DFT results

Q: What does B1WC give for a neutral O vacancy in Sr2OsO6 (space group P-3) (27-atom cell)?
A: The calculated largest eigenvalue gap in the neighborhood of the Fermi level is 0.901 eV, the calculated E_gap (HOMO-LUMO) is 0.825 eV, the total spin moment m_s of the cell is 1.998 μ_B and the max. atomic spin moment m_s is 0.565 μ_B.